DFT results

Within r2SCAN, Ti4ZnAlN2 in P-6m2 is found to have a Ti 3d electron count per atom (filled states) of 2.8, a centroid of the occupied Ti 3d PDOS (EF = 0) of -2.40 eV, a Zn 3d electron count per atom (filled states) of 9.9, a centroid of the occupied Zn 3d PDOS (EF = 0) of -7.02 eV, an Al 3p electron count per atom (filled states) of 2.4 and a centroid of the occupied Al 3p PDOS (EF = 0) of -2.93 eV. BaSbTe2F in P4/nmm was studied in r2SCAN+rVV10, where its pressure coefficient of the band gap dE_g/dP equals -29.1 meV/GPa, its calculated band-gap deformation potential dE_g/d ln V equals 1.20 eV, its calculated direct band gap deformation potential ∂Eg,dir/∂ln V equals 1.20 eV and its bulk modulus of elasticity equals 41.0 GPa.